Th at the Σ9 (114)[1-10] symmetric tilt grain boundary in fcc Ir, substituting for Ir 1.8 Å from the boundary plane, one solute atom per 1.25 nm²; r2SCAN (remark: this method missed its lab check); segregation energy from a substitutional site in bulk Ir (negative if bound) -2.56 eV